First-principles data

According to DFT-LDA, a neutral N vacancy (next to 1 Nb and 3 Ta) in Ta3NbC2N2 (P3m1) (32-atom cell) has a DOS near E_F (about ±0.4 eV) of 0.505 states/eV per atom.